Q: What does HSE06 give for BiMn2O2(AsO4) (Pnma)?
A: The calculated band gap is 3.12 eV.